Computed values

formula, space group, system, functional, result
orthorhombic Ru₂LaSiC, Cmcm, no spin, r²SCAN, calculated density 7.88 g/cc; E_coh 6.37 eV per atom; total density of states (TDOS) at EF 0.524 per eV per atom
tetragonal Ta₃O₂, P4/mmm, -, r²SCAN, heat of formation -1.49 eV per atom
hexagonal Sn₃Zr₅C (11-20) surface, P6₃/mcm, -, r²SCAN, surface energy σ 1.53 J/m²
orthorhombic Al₄NiMg, Pmma, -, r²SCAN, formation energy of the most stable exchange antisite pair 0.76 eV